hexagonal niobium diboride by DFT-HSE06 => average DOS within approximately ±0.4 eV of the Fermi level 0.296 states/eV per atom
Au₃Ga₃SSe₅ (Cm), on the lattice of In3Ga3SSe5 by r2SCAN+D3(BJ) => average DOS within approximately ±0.4 eV of the Fermi level 0.293 states/eV per atom
MgLa₂GaN (P4/mmm) by DFT (LDA) => average DOS within approximately ±0.4 eV of the Fermi level 0.490 states/eV per atom
LaHf₂Cu₃In₆ (C2/m) by AM05 => average DOS within approximately ±0.4 eV of the Fermi level 0.487 states/eV per atom